Relaxed structures from a DFT study of these cases:
- the etch step (*Ge)2GeBr2 + Br2(g) → (*Ge)GeBr3 + *GeBr (Br2 breaking the Ge-Ge back bond; once the site has reacted with 1 HBr) on Ge(111), with one H on each top Ge atom
- the etch step Br2(g) → Br (on a further Ge) + Br (on the site's own Ge), with the surface's Ge-Ge and Ge-Ge (the named bond) parted (the first reaction of Br2 near the Ge-Ge back bond of (*Ge)2GeBr2; once the site has reacted with 1 HBr) on Ge(111), with one H on each top Ge atom

They can include metastable forms and reference structures, such as a clean host or a free molecule. Learned potentials proposed many of the starting structures, and made any amorphous part.

A slab (Br2Ge54H18), relaxed in r2SCAN+rVV10 with the first 27 atoms held:
74
Lattice="11.9997 0 0 -5.9999 10.3921 0 0 0 25" pbc="T T F"
H 0 0 6
H 4 0 6
H 8 0 6
H -2 3.464 6
H 2 3.464 6
H 6 3.464 6
H -4 6.928 6
H 0 6.928 6
H 4 6.928 6
Ge 0 0 7.541
Ge 4 0 7.541
Ge 8 0 7.541
Ge -2 3.464 7.541
Ge 2 3.464 7.541
Ge 6 3.464 7.541
Ge -4 6.928 7.541
Ge 0 6.928 7.541
Ge 4 6.928 7.541
Ge 0 2.309 8.358
Ge 4 2.309 8.358
Ge 8 2.309 8.358
Ge -2 5.773 8.358
Ge 2 5.773 8.358
Ge 6 5.773 8.358
Ge -4 9.237 8.358
Ge 0 9.237 8.358
Ge 4 9.237 8.358
Ge -3.953 9.264 10.735
Ge -0.014 2.309 10.791
Ge 4.014 2.348 10.813
Ge 7.994 2.304 10.794
Ge -2.005 5.759 10.791
Ge 1.989 5.765 10.821
Ge 5.997 5.783 10.801
Ge 0.04 9.226 10.813
Ge 4.005 9.227 10.801
Ge 2.008 1.162 11.544
Ge -1.989 8.081 11.544
Ge 6.067 8.119 11.508
Ge 5.998 1.15 11.62
Ge 9.99 1.143 11.613
Ge -0.012 4.608 11.64
Ge 7.989 4.61 11.613
Ge 3.994 4.664 11.715
Ge 2.037 8.049 11.713
Ge 1.956 1.084 13.948
Ge -2.077 8.075 13.947
Ge 6.084 8.123 13.908
Ge 5.966 1.129 14.06
Ge 9.964 1.129 14.053
Ge -0.037 4.594 14.087
Ge 7.967 4.591 14.053
H 4.754 7.353 14.093
Ge 3.937 4.519 14.211
Ge 1.892 8.067 14.21
Ge 1.912 3.314 14.841
Ge 9.962 3.433 14.847
Ge -0.167 6.92 14.84
Ge 7.977 6.906 14.793
Ge -2.052 10.357 14.787
Ge 5.974 10.368 14.795
Ge 7.967 0.007 14.899
Ge 5.999 3.42 14.899
Ge 3.389 6.566 15.534
H -3.968 6.981 16.324
H -2.09 10.331 16.327
H -5.933 10.377 16.326
H 7.976 0.08 16.436
H 1.873 3.097 16.356
H 6.068 3.386 16.436
H 9.955 3.427 16.387
H -0.377 6.99 16.354
Br 4.985 7.484 17.009
Br 2.035 5.791 17.341

A slab (Br4Ge54H18), relaxed in r2SCAN+rVV10 with the first 27 atoms held:
76
Lattice="11.9997 0 0 -5.9999 10.3921 0 0 0 25" pbc="T T F"
H 0 0 6
H 4 0 6
H 8 0 6
H -2 3.464 6
H 2 3.464 6
H 6 3.464 6
H -4 6.928 6
H 0 6.928 6
H 4 6.928 6
Ge 0 0 7.541
Ge 4 0 7.541
Ge 8 0 7.541
Ge -2 3.464 7.541
Ge 2 3.464 7.541
Ge 6 3.464 7.541
Ge -4 6.928 7.541
Ge 0 6.928 7.541
Ge 4 6.928 7.541
Ge 0 2.309 8.358
Ge 4 2.309 8.358
Ge 8 2.309 8.358
Ge -2 5.773 8.358
Ge 2 5.773 8.358
Ge 6 5.773 8.358
Ge -4 9.237 8.358
Ge 0 9.237 8.358
Ge 4 9.237 8.358
Ge -0.021 2.306 10.783
Ge 3.993 2.337 10.81
Ge 8 2.306 10.791
Ge -1.997 5.762 10.799
Ge 6.004 5.777 10.808
Ge 1.979 5.936 10.817
Ge -3.962 9.203 10.766
Ge 0.136 9.158 10.792
Ge 3.897 9.155 10.803
Ge 1.989 1.128 11.507
Ge 5.988 1.11 11.501
Ge 6.003 8.109 11.535
Ge 9.992 1.093 11.55
Ge 0.043 4.632 11.564
Ge 8 4.609 11.618
Ge 3.944 4.706 11.645
Ge -1.925 8.086 11.567
Ge 2.011 8.097 12.069
Ge 1.936 0.996 13.903
Ge 5.88 1.173 13.904
Ge 10.003 1.101 13.984
Ge 0.044 4.553 14.001
Ge 6.073 8.024 13.951
Ge -1.958 8.058 14.007
Ge 8.025 4.597 14.062
Ge 3.932 4.419 14.158
H 4.844 7.186 14.359
Ge 1.911 3.226 14.817
Ge -1.971 3.412 14.814
Ge 6.029 3.408 14.835
Ge -3.949 6.916 14.82
Ge 5.956 10.289 14.805
Ge -2.05 10.369 14.788
Ge 7.893 0.403 14.995
Ge -0.203 6.726 15.105
Ge 1.301 8.574 15.803
H 3.901 0.075 16.318
H 1.854 3.058 16.337
H 6.051 3.163 16.347
H -5.949 10.359 16.339
H 7.916 1.085 16.384
H -1.94 3.396 16.354
H -3.909 6.995 16.352
Ge 3.805 5.788 16.471
H -0.773 6.403 16.501
Br 3.591 8.263 16.801
Br 5.74 5.655 17.789
Br 0.197 9.114 17.812
Br 2.082 5.279 17.991

A slab (Br2Ge54H18), relaxed in r2SCAN+rVV10 with the first 27 atoms held:
74
Lattice="11.9997 0 0 -5.9999 10.3921 0 0 0 27.5" pbc="T T F"
H 0 0 6
H 4 0 6
H 8 0 6
H -2 3.464 6
H 2 3.464 6
H 6 3.464 6
H -4 6.928 6
H 0 6.928 6
H 4 6.928 6
Ge 0 0 7.541
Ge 4 0 7.541
Ge 8 0 7.541
Ge -2 3.464 7.541
Ge 2 3.464 7.541
Ge 6 3.464 7.541
Ge -4 6.928 7.541
Ge 0 6.928 7.541
Ge 4 6.928 7.541
Ge 0 2.309 8.358
Ge 4 2.309 8.358
Ge 8 2.309 8.358
Ge -2 5.773 8.358
Ge 2 5.773 8.358
Ge 6 5.773 8.358
Ge -4 9.237 8.358
Ge 0 9.237 8.358
Ge 4 9.237 8.358
Ge -3.953 9.264 10.735
Ge -0.014 2.309 10.791
Ge 4.014 2.348 10.813
Ge 7.994 2.304 10.794
Ge -2.005 5.759 10.791
Ge 1.989 5.765 10.821
Ge 5.997 5.783 10.801
Ge 0.04 9.226 10.813
Ge 4.005 9.227 10.801
Ge 2.008 1.162 11.544
Ge -1.989 8.081 11.544
Ge 6.067 8.119 11.508
Ge 5.998 1.15 11.62
Ge 9.99 1.143 11.613
Ge -0.012 4.608 11.64
Ge 7.989 4.61 11.613
Ge 3.994 4.664 11.715
Ge 2.037 8.049 11.713
Ge 1.956 1.084 13.948
Ge -2.077 8.075 13.947
Ge 6.085 8.123 13.908
Ge 5.966 1.129 14.06
Ge 9.964 1.129 14.053
Ge -0.037 4.594 14.087
Ge 7.968 4.591 14.053
H 4.754 7.352 14.093
Ge 3.937 4.519 14.211
Ge 1.892 8.067 14.21
Ge 1.912 3.314 14.841
Ge 9.962 3.433 14.847
Ge -0.167 6.92 14.839
Ge 7.977 6.906 14.793
Ge -2.052 10.357 14.787
Ge 5.974 10.368 14.795
Ge 7.967 0.007 14.899
Ge 5.999 3.42 14.899
Ge 3.389 6.566 15.534
H -3.968 6.981 16.324
H -2.09 10.331 16.327
H -5.933 10.377 16.326
H 7.976 0.08 16.436
H 1.873 3.097 16.356
H 6.068 3.386 16.436
H 9.955 3.427 16.387
H -0.377 6.99 16.354
Br 4.985 7.484 17.009
Br 2.035 5.791 17.341

A slab (Br4Ge54H18), relaxed in r2SCAN+rVV10 with the first 27 atoms held:
76
Lattice="11.9997 0 0 -5.9999 10.3921 0 0 0 27.5" pbc="T T F"
H 0 0 6
H 4 0 6
H 8 0 6
H -2 3.464 6
H 2 3.464 6
H 6 3.464 6
H -4 6.928 6
H 0 6.928 6
H 4 6.928 6
Ge 0 0 7.541
Ge 4 0 7.541
Ge 8 0 7.541
Ge -2 3.464 7.541
Ge 2 3.464 7.541
Ge 6 3.464 7.541
Ge -4 6.928 7.541
Ge 0 6.928 7.541
Ge 4 6.928 7.541
Ge 0 2.309 8.358
Ge 4 2.309 8.358
Ge 8 2.309 8.358
Ge -2 5.773 8.358
Ge 2 5.773 8.358
Ge 6 5.773 8.358
Ge -4 9.237 8.358
Ge 0 9.237 8.358
Ge 4 9.237 8.358
Ge -3.955 9.264 10.737
Ge -0.014 2.31 10.79
Ge 7.995 2.307 10.794
Ge 4.018 2.352 10.811
Ge -2.009 5.756 10.793
Ge 1.992 5.761 10.823
Ge 6.001 5.782 10.804
Ge 0.035 9.219 10.807
Ge 4.003 9.23 10.802
Ge 2.012 1.166 11.537
Ge -1.994 8.077 11.549
Ge 6.063 8.12 11.509
Ge 6 1.141 11.601
Ge 9.99 1.146 11.616
Ge -0.013 4.608 11.642
Ge 7.988 4.609 11.63
Ge 4 4.667 11.723
Ge 2.034 8.047 11.706
Ge 1.974 1.105 13.938
Ge 6.087 8.143 13.909
Ge 5.969 1.113 14.03
Ge -2.091 8.074 13.955
Ge 9.965 1.136 14.057
Ge -0.039 4.594 14.089
Ge 7.963 4.59 14.077
H 4.745 7.398 14.122
Ge 3.961 4.519 14.227
Ge 1.873 8.071 14.198
Ge 11.992 0.004 14.784
Ge 1.919 3.331 14.846
Ge -0.177 6.919 14.841
Ge 7.962 6.911 14.808
Ge -2.048 10.359 14.783
Ge 7.967 0.007 14.894
Ge 6.006 3.384 14.899
Ge 9.962 3.436 14.863
Ge 3.369 6.58 15.526
H 0.101 0.026 16.314
H -3.992 7.013 16.336
H -2.08 10.349 16.322
H 7.958 0.081 16.43
H 1.871 3.095 16.358
H 6.062 3.26 16.424
H 9.962 3.424 16.402
H -0.359 6.987 16.36
Br 4.853 7.734 17.026
Br 2.073 5.782 17.356
Br 6.261 5.461 18.308
Br 7.49 3.647 19.125

A slab (Br4Ge54H18), relaxed in r2SCAN+rVV10 with the first 27 atoms held:
76
Lattice="11.9997 0 0 -5.9999 10.3921 0 0 0 27.5" pbc="T T F"
H 0 0 6
H 4 0 6
H 8 0 6
H -2 3.464 6
H 2 3.464 6
H 6 3.464 6
H -4 6.928 6
H 0 6.928 6
H 4 6.928 6
Ge 0 0 7.541
Ge 4 0 7.541
Ge 8 0 7.541
Ge -2 3.464 7.541
Ge 2 3.464 7.541
Ge 6 3.464 7.541
Ge -4 6.928 7.541
Ge 0 6.928 7.541
Ge 4 6.928 7.541
Ge 0 2.309 8.358
Ge 4 2.309 8.358
Ge 8 2.309 8.358
Ge -2 5.773 8.358
Ge 2 5.773 8.358
Ge 6 5.773 8.358
Ge -4 9.237 8.358
Ge 0 9.237 8.358
Ge 4 9.237 8.358
Ge -3.954 9.267 10.736
Ge -0.012 2.307 10.792
Ge 4.013 2.348 10.817
Ge 7.993 2.299 10.796
Ge -2.001 5.761 10.784
Ge 1.989 5.767 10.82
Ge 5.993 5.785 10.803
Ge 0.043 9.225 10.812
Ge 4.006 9.226 10.802
Ge -1.989 8.081 11.534
Ge 6.069 8.121 11.511
Ge 5.996 1.147 11.627
Ge 9.991 1.142 11.616
Ge 2.009 1.162 11.558
Ge -0.012 4.608 11.632
Ge 7.99 4.611 11.596
Ge 3.99 4.664 11.722
Ge 2.039 8.049 11.72
Ge -2.07 8.081 13.934
Ge 6.081 8.12 13.913
Ge 1.956 1.081 13.966
Ge 8 4.61 14.034
Ge 5.963 1.114 14.073
Ge 9.967 1.127 14.057
Ge -0.032 4.598 14.074
H 4.759 7.338 14.097
Ge 3.919 4.521 14.224
Ge 1.897 8.065 14.221
Ge 6.013 3.434 14.832
Ge 9.974 3.433 14.843
Ge -0.169 6.92 14.833
Ge 7.986 6.917 14.787
Ge -2.058 10.347 14.807
Ge 5.972 10.363 14.806
Ge 7.972 0.007 14.91
Ge 1.896 3.312 14.855
Ge 3.379 6.559 15.564
H -3.952 6.977 16.318
H -0.39 6.984 16.346
H -2.105 10.263 16.34
H -5.942 10.367 16.337
H 7.982 0.082 16.446
H 1.795 3.118 16.367
H 9.958 3.442 16.383
H 6.168 3.453 16.408
Br 5.004 7.447 17.019
Br 2.017 5.801 17.356
Br 4.62 2.661 17.605
Br 2.89 1.8 18.954

A slab (Br4Ge54H18), relaxed in r2SCAN+rVV10 with the first 27 atoms held:
76
Lattice="11.9997 0 0 -5.9999 10.3921 0 0 0 27.5" pbc="T T F"
H 0 0 6
H 4 0 6
H 8 0 6
H -2 3.464 6
H 2 3.464 6
H 6 3.464 6
H -4 6.928 6
H 0 6.928 6
H 4 6.928 6
Ge 0 0 7.541
Ge 4 0 7.541
Ge 8 0 7.541
Ge -2 3.464 7.541
Ge 2 3.464 7.541
Ge 6 3.464 7.541
Ge -4 6.928 7.541
Ge 0 6.928 7.541
Ge 4 6.928 7.541
Ge 0 2.309 8.358
Ge 4 2.309 8.358
Ge 8 2.309 8.358
Ge -2 5.773 8.358
Ge 2 5.773 8.358
Ge 6 5.773 8.358
Ge -4 9.237 8.358
Ge 0 9.237 8.358
Ge 4 9.237 8.358
Ge -3.955 9.263 10.737
Ge -0.013 2.308 10.79
Ge 4.015 2.346 10.815
Ge 7.994 2.304 10.793
Ge -2.004 5.766 10.785
Ge 1.995 5.763 10.822
Ge 5.994 5.779 10.802
Ge 0.04 9.229 10.813
Ge 4.005 9.229 10.802
Ge 2.008 1.161 11.547
Ge 6.064 8.116 11.51
Ge 6 1.15 11.625
Ge 9.99 1.144 11.615
Ge -0.014 4.611 11.624
Ge 7.995 4.614 11.598
Ge -1.988 8.085 11.551
Ge 3.994 4.658 11.729
Ge 2.037 8.049 11.71
Ge 6.093 8.126 13.913
Ge 1.959 1.083 13.951
Ge 7.975 4.597 14.03
Ge -2.076 8.09 13.958
Ge 5.969 1.132 14.066
Ge 9.965 1.132 14.056
Ge -0.041 4.598 14.063
H 4.76 7.344 14.105
Ge 3.944 4.491 14.233
Ge 1.888 8.075 14.207
Ge 1.89 3.316 14.836
Ge 9.963 3.441 14.838
Ge -0.165 6.919 14.831
Ge 7.984 6.904 14.794
Ge -2.049 10.369 14.809
Ge 5.974 10.371 14.802
Ge 7.969 0.012 14.907
Ge 6.03 3.422 14.9
Ge 3.423 6.581 15.497
H 1.784 3.097 16.344
H -3.968 6.97 16.325
H -2.089 10.344 16.346
H -5.931 10.377 16.333
H 7.979 0.078 16.444
H 6.17 3.391 16.424
H 9.956 3.447 16.378
H -0.353 6.975 16.351
Br 4.963 7.489 17.028
Br 2.017 5.795 17.353
Br 3.857 3.711 18.27
Br 5.29 1.938 18.866

A slab (Br4Ge54H18), relaxed in r2SCAN+rVV10 with the first 27 atoms held:
76
Lattice="11.9997 0 0 -5.9999 10.3921 0 0 0 25" pbc="T T F"
H 0 0 6
H 4 0 6
H 8 0 6
H -2 3.464 6
H 2 3.464 6
H 6 3.464 6
H -4 6.928 6
H 0 6.928 6
H 4 6.928 6
Ge 0 0 7.541
Ge 4 0 7.541
Ge 8 0 7.541
Ge -2 3.464 7.541
Ge 2 3.464 7.541
Ge 6 3.464 7.541
Ge -4 6.928 7.541
Ge 0 6.928 7.541
Ge 4 6.928 7.541
Ge 0 2.309 8.358
Ge 4 2.309 8.358
Ge 8 2.309 8.358
Ge -2 5.773 8.358
Ge 2 5.773 8.358
Ge 6 5.773 8.358
Ge -4 9.237 8.358
Ge 0 9.237 8.358
Ge 4 9.237 8.358
Ge -0.016 2.301 10.79
Ge 7.994 2.307 10.784
Ge 3.964 2.363 10.826
Ge -1.998 5.771 10.771
Ge 2.009 5.773 10.829
Ge 5.981 5.765 10.807
Ge -3.947 9.247 10.754
Ge 0.049 9.228 10.807
Ge 4.047 9.234 10.798
Ge 5.963 1.171 11.543
Ge 6.08 8.085 11.542
Ge 1.982 1.138 11.594
Ge 9.985 1.146 11.614
Ge -0.009 4.616 11.589
Ge 8.004 4.621 11.571
Ge -1.964 8.077 11.568
Ge 2.079 8.072 11.692
Ge 3.983 4.679 11.817
Ge 5.846 1.212 13.941
Ge 6.071 7.936 13.944
Ge 1.848 0.949 14.01
Ge -0.028 4.574 14.011
Ge 8.024 4.605 13.988
Ge -1.99 8.067 13.982
Ge 9.927 1.105 14.052
H 4.952 6.903 14.172
Ge 1.777 8.244 14.181
Ge 3.908 4.36 14.416
Ge 7.803 0.176 14.815
Ge 9.984 3.421 14.816
Ge -3.931 6.894 14.794
Ge 5.843 10.186 14.829
Ge -2.066 10.359 14.801
Ge 1.792 3.208 14.853
Ge 6.099 3.421 14.855
Ge -0.085 6.86 14.864
Br 3.325 7.948 16.002
H 7.749 0.244 16.347
H 6.393 3.258 16.345
H -3.885 6.928 16.325
H -2.016 10.328 16.335
H 1.545 3.158 16.364
H 9.979 3.459 16.354
H -0.173 6.883 16.393
H 5.927 10.206 16.363
Ge 3.783 5.073 16.943
Br 4.05 2.826 17.758
Br 5.655 6.115 17.898
Br 1.901 5.615 18.234
